Calculated properties

Formula & System & Method & Distance between the H and N atoms of the bond being broken [Å] & Bond order (Mayer) of the H–N bond undergoing cleavage & Distance between the Si and N atoms of the bond being broken [Å] & Bond order (Mayer) of the Si–N bond undergoing cleavage & Forming H–N bond length [Å] & Mayer bond order of the forming H-N bond \\
\hline
the transition state of the gas-phase reaction C6H5NH2 + Si(NH2)(OSiH3)3 → NH3 + Si(OSiH3)3(NHC6H5) & singlet path; second reactant: a molecular model of an amino group on oxide; surface modeled: silicon oxynitride & ωB97X-D3(BJ) & 1.22 & 0.49 & 1.90 & 0.99 & 1.38 & 0.39 \\